DFT results

formula & space group & case & method & remark & result \\
\hline
TaGe2 & P6222 & at 20 GPa & LDA & - & DOS within ~0.2 eV of E_F 0.355 states/eV per atom \\
Nb1 Sc2 Zn1 & P4/mmm & - & BLYP & - & DOS within ~0.2 eV of E_F 0.966 states/eV per atom; average band velocity magnitude at E_F 2.865 10⁵ m/s \\
Rh3 Ta1 Ti4 & P4/mmm & - & r2SCAN & - & DOS within ~0.2 eV of E_F 0.970 states/eV per atom \\
Co7 In1 & Fm3̄m & - & LDA & - & DOS within ~0.2 eV of E_F 1.595 states/eV per atom; spin polarization near the Fermi level -61.22 %; G_Hill 91.88 GPa; VRH-averaged elastic modulus E 242.9 GPa; stiffness matrix element C11 296.1 GPa; stiffness matrix element C12 192.4 GPa \\
Ag2 Al2 Cu3 & C2/m & - & r2SCAN+SOC & - & DOS within ~0.2 eV of E_F 0.248 states/eV per atom \\
Cd1 Cu2 O2 S2 Sr2 & I4/mmm & on the lattice of Sr2Cu2ZnO2S2 & AM05 & - & DOS within ~0.2 eV of E_F 0.051 states/eV per atom \\
Hf2 Pd1 Si2 & Immm & at 1.5 GPa & r2SCAN-L & - & DOS within ~0.2 eV of E_F 0.529 states/eV per atom \\
Ba2 Cd3 Ge4 Mg1 & C222 & +1% biaxial strain in the (001) plane & HSE06 & doubtful & DOS within ~0.2 eV of E_F 0.254 states/eV per atom \\
Ir5 Mn1 & Cmmm & - & WC & - & DOS within ~0.2 eV of E_F 0.857 states/eV per atom; spin polarization near the Fermi level 21.55 %; highest spin moment of any atom 2.598 μ_B \\
Mn2 Sc3 Zn1 & P4/mmm & - & PBEsol & - & DOS within ~0.2 eV of E_F 1.226 states/eV per atom; spin polarization near the Fermi level -65.41 %; G_Hill 37.97 GPa; VRH-averaged elastic modulus E 99.03 GPa; stiffness matrix element C11 124.5 GPa; stiffness matrix element C12 63.90 GPa \\
Hg2 Mg1 Se2 Te1 & Immm & - & r2SCAN+rVV10 & - & DOS within ~0.2 eV of E_F 0.334 states/eV per atom \\
Hf1 Hg1 Te2 & P3m1 & - & r2SCAN & - & DOS within ~0.2 eV of E_F 0.124 states/eV per atom \\